TlCuHfS3 (Cmcm) by r²SCAN => a-axis hole mass m_h,a 0.35 mₑ, c-axis hole mass m_h,c 0.94 mₑ
KSr3PtO6 (R-3c, no. 167) by r²SCAN => cell volume per atom 14.8 Å^3/atom